Computed values

According to HSE06, tetragonal Fr₃LuF₆ (No. 87) has a computed energy gap of 7.26 eV.
At the optB88-vdW level, Sr2FeO2F2 (I4/mmm) (-3.6% uniaxial strain along [110]) shows a magnetic moment per atom of 0.46 μB per atom.
According to r²SCAN, rhombohedral LaTaAs₂ (No. 166) (same cell size and shape as LaHfAs₂) has a near-Fermi-level density of states (DOS, window half-width ≈ 0.2 eV) of 0.425 states/eV per atom, a mean Fermi velocity ⟨vF⟩ of 3.951 10⁵ m/s, an unscreened plasma energy averaged over polarisation directions of 2.899 eV, a ħω_p,ab of 3.090 eV, an ωp ∥ c of 2.472 eV and an orientation-averaged ρλ product of 25.10 10⁻¹⁶ Ω m².
According to r²SCAN, rhombohedral Ga₃Al₂PAs₄ (No. 160) (remark: without LO-TO splitting) has an ω_max(Γ) of 386 cm^-1.
According to HSE06, monoclinic Ga₄Al₂SbAs₅ (No. 5) has a mean atomic volume of 19.4 Å3/atom.
At the GGA-PBEsol level, orthorhombic Cd₂ZrO₄ (No. 55) shows a Debye temperature from elastic constants of 355.0 K.
At the HISS level, tetragonal Ca₃LaFe₄C₄ (No. 107) shows a mean atomic volume of 16.4 Å3/atom.
According to GGA-PBEsol, monoclinic ScSbF₆ (No. 12) (same cell size and shape as InSbF₆) has a computed direct band gap of 4.247 eV.
According to r²SCAN, monoclinic Mg₂CdZnSe₄ (No. 8) ((001) plane strained biaxially by +0.8%) has a min. optical phonon freq. at Γ (imag. as negative) of 45.79 cm^-1, a mean clamped-ion dielectric constant of 5.189 and a directionally averaged long-wavelength refractive index of 2.278.
According to GGA-PBEsol, trigonal RbCdGaBr₆ (No. 149) has a computed direct band gap of 2.483 eV.
At the r²SCAN level, monoclinic Ac₄N₂S₃ (No. 12) shows a mean atomic volume of 28.2 Å3/atom.
At the r2SCAN+D3(BJ)-ATM level, hexagonal ScLiO₂ (No. 194) shows a min. optical phonon freq. at Γ (imag. as negative) of -141.8 cm^-1, a mean clamped-ion dielectric constant of 3.455, a directionally averaged long-wavelength refractive index of 1.859 and a Δn (ne − no) of -0.271.